Crystal & Theory & Remark & Result \\
\hline
rock-salt GdSb (100) deposited on cubic PbS (100) & r²SCAN+rVV10 & this method failed a lab check: work of separation & W$_{sep}$ 1.16 J m-2 \\
Fm-3m RbCl(100) on P-3m1 AgScSe2(10-10) & r²SCAN+rVV10 & - & W$_{sep}$ 0.268 J m-2; minimum interfacial distance 2.48 Å; interfacial dipole shift -1.34 eV \\
P4/mmm FePt(101) on Pm-3m TmMg(111) & r²SCAN+rVV10 & - & W$_{sep}$ 3.23 J m-2; minimum interfacial distance 2.68 Å; contact potential across the interface 1.91 eV \\
cubic ZnS (110) deposited on cubic CeO$_{2}$ (110) & r²SCAN+rVV10 & - & W$_{sep}$ 1.26 J m-2; minimum interfacial distance 1.97 Å; interfacial dipole shift 2.50 eV \\
orthorhombic PtGe$_{2}$ (010) deposited on α-SnWO$_{4}$ (010) & r²SCAN+rVV10 & this method failed a lab check: work of separation & W$_{sep}$ 0.754 J m-2 \\
hexagonal Re (10$\bar{1}$0) deposited on orthorhombic LiB$_{3}$O$_{5}$ (210) & r²SCAN+rVV10 & this method failed a lab check: work of separation & W$_{sep}$ 0.906 J m-2 \\
Pnma Ni2Si(100) on C2/c SrSiO3(100), fit 2 & r²SCAN+rVV10 & this method failed a lab check: work of separation & W$_{sep}$ 1.08 J m-2 \\
Cmcm Sr3Sn2O7(100) on F-43m InP(100) & r²SCAN+rVV10 & - & W$_{sep}$ 0.987 J m-2; minimum interfacial distance 2.16 Å; interfacial dipole shift -1.91 eV \\
orthorhombic SrH$_{2}$ (001) deposited on cubic ZnS (111)B, lattice match 4 & r²SCAN+rVV10 & - & W$_{sep}$ 1.72 J m-2; minimum interfacial distance 1.63 Å; interfacial dipole shift -1.90 eV \\
orthorhombic Ir$_{3}$Si$_{4}$ (100) deposited on AlB2-type YSi$_{2}$ (10$\bar{1}$0) & r²SCAN+rVV10 & - & W$_{sep}$ 2.59 J m-2; minimum interfacial distance 2.30 Å; contact potential across the interface 0.204 eV \\
orthorhombic FeP$_{2}$ (001) deposited on monoclinic ScAl$_{3}$N$_{4}$ (010) [wurtzite (11-20)] & r²SCAN+rVV10 & - & W$_{sep}$ 2.25 J m-2; minimum interfacial distance 1.82 Å; interfacial dipole shift 1.86 eV \\
Fd-3m Pd13Te3(100) on Fm-3m Au(100), fit 3 & r²SCAN+rVV10 & - & W$_{sep}$ 2.54 J m-2; minimum interfacial distance 2.66 Å; contact potential across the interface -0.387 eV \\
tetragonal ZrO$_{2}$ (100) deposited on cubic Li$_{3}$Sb (110) & r²SCAN+rVV10 & - & W$_{sep}$ 1.31 J m-2; minimum interfacial distance 1.88 Å; interfacial dipole shift -1.94 eV \\
cubic BaS (100) deposited on hexagonal InGaO$_{3}$ (10$\bar{1}$2) & r²SCAN+rVV10 & - & W$_{sep}$ 0.771 J m-2; minimum interfacial distance 2.52 Å; interfacial dipole shift -1.69 eV \\
cubic YIr$_{2}$ (111) deposited on rhombohedral PdCoO$_{2}$ (0001) & r²SCAN+rVV10 & - & W$_{sep}$ 4.62 J m-2; minimum interfacial distance 1.96 Å; contact potential across the interface -4.22 eV \\
Re (0001)/TaC (110) & r²SCAN+rVV10 & - & W$_{sep}$ 5.80 J m-2; interfacial work of adhesion (bounded above by 2γ of the metal) 5.80 J m-2; contact angle (CA) 36.0 degrees; interfacial separation 2.07 Å \\
zinc-blende ZnTe (110) deposited on cubic Ho$_{2}$O$_{3}$ (110) & r²SCAN+rVV10 & - & W$_{sep}$ 0.573 J m-2; minimum interfacial distance 1.95 Å; interfacial dipole shift 1.62 eV \\
hexagonal PtSn (10$\bar{1}$1) deposited on hexagonal PdTe (10$\bar{1}$1), lattice match 3 & r²SCAN+rVV10 & - & W$_{sep}$ 1.84 J m-2; minimum interfacial distance 2.56 Å; contact potential across the interface 0.117 eV \\
hexagonal BN (0001) deposited on cubic CdSe (110) & r²SCAN+rVV10 & - & W$_{sep}$ 0.230 J m-2; minimum interfacial distance 3.41 Å; interfacial dipole shift -0.219 eV \\
P63/mmc TaS2(0001) on P-6m2 WC(11-20) & r²SCAN+rVV10 & - & W$_{sep}$ 1.84 J m-2; minimum interfacial distance 2.40 Å; contact potential across the interface 1.31 eV \\
cubic TlBr (110) deposited on tetragonal CuInS$_{2}$ (110) & r²SCAN+rVV10 & - & W$_{sep}$ 0.563 J m-2; minimum interfacial distance 2.71 Å; interfacial dipole shift -0.834 eV \\
P-43m Cu3TaTe4(100) on Fm-3m PbSe(100) & r²SCAN+rVV10 & - & W$_{sep}$ 0.638 J m-2; minimum interfacial distance 2.34 Å; interfacial dipole shift -0.292 eV \\
rutile RuO$_{2}$ (100) deposited on β-KBiS$_{2}$ (10$\bar{1}$4) & r²SCAN+rVV10 & this method failed a lab check: work of separation & W$_{sep}$ 0.804 J m-2 \\
half-Heusler NdPdBi (110) deposited on cubic Ge (110) & r²SCAN+rVV10 & - & W$_{sep}$ 1.66 J m-2; minimum interfacial distance 2.52 Å; interfacial dipole shift -1.14 eV \\